Calculated properties

When a two-dimensional crystal of CdGeCl<sub>6</sub> is calculated with DFT-PBE (remark: doubtful), the directionally averaged hole effective mass (harmonic mean) is 2.447 m_e.
When monoclinic Cs<sub>3</sub>P<sub>2</sub>Br<sub>7</sub>Cl<sub>2</sub> [Cm] is calculated with DFT (r2SCAN), the formation energy from the elements is -1.28 eV/atom.
We ran DFT-PBEsol on the (11-20) surface of MgZnO2 [P3m1] (8.2 Å film) and found that its valence band maximum below the vacuum level is 5.60 eV.
We ran DFT-PBEsol on the point defect Br<sub>Te</sub> in rhombohedral PbSnSeTe [R3m] (1 of 7 replaced) and found that its unit-cell edge length a is 4.383 Å and its average of the 6 shortest interatomic distances from the doping site is 3.253 Å.
We ran DFT-PBE on the neutral point defect V<sub>As</sub> in tetragonal NaMnAs [P4/nmm] (24-atom cell, chemical potentials of the pure elements) and found that its formation energy is 3.29 eV.
When a trigonal CrGeTe<sub>2</sub>(10-10) slab [P-3m1] (slab thickness = 14.4 Å) is calculated with DFT-PBE, the surface energy per unit area is 0.23 J/m2.
We ran HSE06@PBE on the (11-20) surface of wurtzite ZnTe [P63mc] (6.5 Å film) and found that its valence band maximum below the vacuum level is 5.99 eV. In the lab, ZnTe (F-43m) shows an ionisation energy of 5.79 eV.
We ran DFT-PBE on a rhombohedral ZnGeN<sub>2</sub>(11-20) slab [R3m] (slab thickness = 4.8 Å) (remark: doubtful: it includes the strain energy of another functional's geometry) and found that its surface energy per unit area is 1.25 J/m2.
We ran DFT-PBE on tetragonal Mg<sub>2</sub>Li<sub>3</sub>NiIn<sub>2</sub> [P-4m2] and found that its electronic DOS in a window of about ±0.4 eV centered on the Fermi energy is 0.347 states/eV per atom and its mixing enthalpy with respect to Fm-3m MgNi<sub>2</sub>In and Fm-3m MgLi<sub>2</sub>In is -11.90 meV per atom.
When the neutral point defect V<sub>N</sub> in tetragonal TiZrCN [P4/mmm] (periodic cell with 32 atoms) is calculated with DFT (LDA), the electronic DOS in a window of about ±0.4 eV centered on the Fermi energy is 0.298 states/eV per atom.
When a WC-type NbN(11-20) slab (slab thickness = 13.2 Å) is calculated with PW91 (remark: doubtful: it includes the strain energy of another functional's geometry), the surface energy per unit area is 2.88 J/m2.
We ran DFT-PBEsol on BaMn2Sb2 [I4/mmm] (remark: not the ground state) and found that its volume per atom is 24.6 Å^3/atom.
When the neutral point defect V<sub>Al</sub> (site 1 of 4) in monoclinic ordered In<sub>0.2</sub>Al<sub>0.8</sub>Sb [Cm] (periodic cell with 30 atoms) is calculated with DFT-PBE (remark: doubtful), the net μ<sub>spin</sub> per cell is 0.998 μ_B.
We ran r²SCAN+D3(BJ) on TaMoSe4 [P-3m1] and found that its unit-cell edge length a is 3.378 Å and its lattice constant c is 25.88 Å.
When trigonal FeAlGaF<sub>9</sub> [P3m1] is calculated with PET-OMat-S (machine-learned potential), the volume per atom is 13.6 Å^3/atom.
We ran CHGNet 0.3.0 (machine-learned potential) on a monoclinic BaGa<sub>2</sub>As<sub>2</sub>(010) slab [P2<sub>1</sub>/c] (slab thickness = 14.8 Å) and found that its surface energy per unit area is 0.30 J/m2.
When the (11-20) surface of AlB3N4 [P3m1] (5.4 Å film) is calculated with hybrid DFT (HSE06), the calculated bandgap is 3.67 eV.
When the point defect N<sub>O</sub> (site 2 of 3) in MoO<sub>3</sub>-II (1 of 24 replaced) is calculated with hybrid DFT (HSE06), the calculated largest E<sub>g</sub> near the Fermi energy is 2.493 eV, the calculated occupied-unoccupied gap is 2.493 eV, the net μ<sub>spin</sub> per cell is 1 μ_B and the highest spin moment of any atom is 0.634 μ_B. In the lab, undoped MoO3 (α) shows a band gap of 3.0 eV (approximate, reported values vary from 2.7 to 3.2 eV).
When C substituting for B in LaB6 [Pm-3m] (1 in 24) is calculated with WC (remark: doubtful: it includes the strain energy of another functional's geometry), the ΔE<sub>sub</sub> is 1.29 eV.
When cubic CuNiRh<sub>4</sub>S<sub>8</sub> [F-43m] is calculated with DFT (r2SCAN) (remark: doubtful: it includes the strain energy of another functional's geometry), the formation energy from the elements is -0.58 eV/atom.
When the point defect N<sub>C</sub> in Zr<sub>2</sub>CS MAX phase (1 of 8 replaced) is calculated with DFT-PBEsol, the unit-cell edge length a is 3.385 Å, the lattice constant c is 12.08 Å, the average of the 6 shortest interatomic distances from the doping site is 2.298 Å and the change in average atomic volume is -0.418 %.
When the (100) surface of GaSb [I-4m2] (13.9 Å film) is calculated with DFT-PBE, the surface energy per unit area is 0.33 J/m2.
We ran DFT-PBE on a hexagonal Cs<sub>3</sub>HBr<sub>2</sub>(11-20) slab [P-6m2] (slab thickness = 9.8 Å) and found that its valence band maximum below the vacuum level is 3.81 eV.
We ran DFT-PBEsol on the neutral point defect Yb<sub>Tl</sub> in rhombohedral YbTlSSe [R3m] (periodic cell with 28 atoms) and found that its average outward relaxation of the first-neighbor shell around the defect is -0.180 Å and its displacement d<sub>max</sub> of the most displaced host atom is 0.195 Å.